Computed values

PET-MAD-S 1.6 (machine-learned potential) predicts that Ca₂MgBeSb₂H₂ (space group P3m1) (3 + 3 superlattice) has an average volume per atom of 19.8 Å³/atom.
MACE-MPA-0+D3(BJ) (machine-learned potential) predicts that BaSrOTe (space group P4/nmm) (1 + 1 superlattice) has an elastic tensor component C11 of 58.49 GPa, an elastic tensor component C12 of 63.88 GPa, an elastic tensor component C13 of 3.81 GPa, an elastic tensor component C33 of 70.79 GPa, an elastic tensor component C44 of 10.80 GPa and a maximum zone-centre phonon frequency ω_max of the modelled cell of 330.7 1/cm.
MS-PBEl gives Ag2Sb2TeSe (space group P21/c) (2 + 2 superlattice) (remark: doubtful: it includes the strain energy of another functional's geometry) a formation energy from the elements of -0.05 eV atom⁻¹.
r2SCAN+D4 predicts that SrCdBiH (space group P4/nmm) (remark: doubtful) has a n at 589 nm of 4.689.
DFT-PBEsol gives ScCo₃B₂ (space group P6/mmm) a theoretical bandgap energy of 0.00 eV.
DFT (LDA) gives Pd2AlGa (space group P4/mmm) (1 + 1 superlattice) a formation energy from the elements of -0.75 eV atom⁻¹.
SevenNet-l3i5 (machine-learned potential) predicts that NaBC (space group P6₃/mmc) has an average volume per atom of 9.6 Å³/atom.
Experiment gives MnS2 (Pa-3) an ordered moment of 5 μB (for Mn, 4.2 K). optB88-vdW gives MnS₂ (space group P6₃/mmc) a near-Fermi-level density of states (DOS, window half-width ≈ 0.4 eV) of 0.522 states/eV per atom, a spin polarization around the Fermi energy of 70.34 % and a largest atomic spin magnetic moment of 1.198 μB.
PET-OMAD-S (machine-learned potential) predicts that MgAl₂Se₂S₂ (space group C2) (1 + 1 superlattice) has a bulk modulus of 38 GPa.
DFT-PBEsol gives Co₃Ru₃Al₅Ge (space group Cmmm) (2 + 2 superlattice) an average volume per atom of 12.4 Å³/atom.
DFT-r2SCAN predicts that Co₂PtPdCu₂ (space group P4̄m2) (remark: doubtful: it includes the strain energy of another functional's geometry) has a formation energy from the elements of 0.49 eV atom⁻¹.
DFT-HSE06 gives Ti₂CoAl₂ (space group I4mm) a theoretical bandgap energy of 0.00 eV.
DFT-r2SCAN predicts that Cu₃Ni₃Sn₂ (space group P3̄m1) (2 + 2 superlattice) has a mass density of 9.460 g/cm³, a mean NN distance of 2.564 angstrom, a cell parameter a of 5.353 angstrom, a c lattice constant of 8.545 angstrom, a Ni–neighbour distance averaged over the 12 closest atoms of 2.638 angstrom and a Cu–neighbour distance averaged over the 12 closest atoms of 2.662 angstrom.
vdW-DF-cx predicts that TiIr₂Cu (space group P4/mmm) has a theoretical bandgap energy of 0.00 eV.
DFT-PBEsol gives CrMoB (space group P4/mbm) (1 + 1 superlattice) a Debye temperature (elastic) of 691.9 K.
DFT-PBEsol predicts that CrRu₃Zn₂ (space group P4/mmm) has a formation energy from the elements of 0.09 eV atom⁻¹.
DFT-r2SCAN predicts that LaAg2AlPb (space group I4mm) (3 + 3 superlattice) has a near-Fermi-level density of states (DOS, window half-width ≈ 0.4 eV) of 0.438 states/eV per atom.
DFT-r2SCAN predicts that IrRhSi₂ (space group Pmn2₁) (2 + 2 superlattice) has a formation energy from the elements of -0.79 eV atom⁻¹.
DFT-PBEsol gives Zr2HfGeO8 (space group I-4) (1 + 1 superlattice) a median optical transition energy of 8.410 eV.
DFT-HSE06 gives AgGa₃AsPSe₂ (space group Pmm2) (1 + 1 superlattice) a theoretical bandgap energy of 1.28 eV.
PET-OMat-S (machine-learned potential) gives ordered La₂Se₁.₅S₁.₅ (space group Pm) (1 + 1 superlattice) a Debye temperature (elastic) of 222.2 K.
DFT-HSE06 predicts that Ti₃S (space group Cmcm) has a near-Fermi-level density of states (DOS, window half-width ≈ 0.4 eV) of 0.472 states/eV per atom.
EV93 gives CuC₂N₃ (space group Cmcm) (remark: doubtful) a m_h* (harmonic average over directions) of 1.109 m₀.
DFT-r2SCAN gives ordered Ba₀.₅Ca₀.₅Ag₂ (space group Pmma) (2 + 2 superlattice) a near-Fermi-level density of states (DOS, window half-width ≈ 0.4 eV) of 0.428 states/eV per atom.